Simulation summary

compound; symmetry; system; theory; result
Li6SbBi; R-3m; -0.5% biaxial strain in the (0001) plane; PET-OMAD-S+D3(BJ) (machine-learned potential); "strain energy per atom 0.269 meV/atom; direction-averaged in-plane stress σ_ip (positive for tension) -0.539 GPa"
AsSbSTe2; -; isolated sheet, biaxially strained in plane by +3.2%; PBE; "strain energy per atom 14.98 meV/atom; mean in-plane 2D stress (positive = tensile) 2.468 N/m"
HfZr3O8; I-42m; +1.5% uniaxial strain along [001], other dimensions held; SevenNet-0+D3(BJ) (machine-learned potential); "strain energy per atom 1.799 meV/atom; σ (uniaxial, tension positive) 3.328 GPa"
BeAl2O4; Pnma; +3.38% shear strain between [001] and [100]; SevenNet-0 (machine-learned potential); "strain energy per atom 3.758 meV/atom; shear stress τ 4.260 GPa"
WZ aluminum arsenide; -; -3% biaxial strain parallel to (10-10); GFN1-xTB (tight binding); "strain energy per atom 14.60 meV/atom; direction-averaged in-plane stress σ_ip (positive for tension) -3.618 GPa"
Ga3AlN4; P3m1; +1.2% biaxial strain in the (10-10) plane; PET-OMat-S (machine-learned potential); "strain energy per atom 3.792 meV/atom; direction-averaged in-plane stress σ_ip (positive for tension) 4.381 GPa"
epsilon-tantalum mononitride; P-62m, #189; -3% biaxial strain parallel to (0001); SevenNet-0 (machine-learned potential); "strain energy per atom 25.80 meV/atom; direction-averaged in-plane stress σ_ip (positive for tension) -11.72 GPa"
GeSiN2O; Cm; -1.5% uniaxial strain along [010]; CHGNet 0.3.0+D3(BJ) (machine-learned potential); "strain energy per atom 1.243 meV/atom; σ (uniaxial, tension positive) -2.210 GPa"
ReSTe; F-43m, #216; +1.5% biaxial (001) strain at constant perpendicular cell length; PBE; "strain energy per atom 4.800 meV/atom; direction-averaged in-plane stress σ_ip (positive for tension) 2.294 GPa"
Pb3ZrTi2O9; P4mm; +2.4% biaxial strain in the (100) plane; PBE; "strain energy per atom 5.309 meV/atom; direction-averaged in-plane stress σ_ip (positive for tension) 2.360 GPa"
Ag2InSn; P4/mmm, #123; +3% biaxial strain parallel to (001); PET-MAD-S 1.6 (machine-learned potential); "strain energy per atom 9.777 meV/atom; direction-averaged in-plane stress σ_ip (positive for tension) 2.224 GPa"
ordered SnS0.75Se0.25; Imm2, #44; -1% strain applied along the [100] axis; rev-vdW-DF2; "strain energy per atom 0.556 meV/atom; σ (uniaxial, tension positive) -0.672 GPa"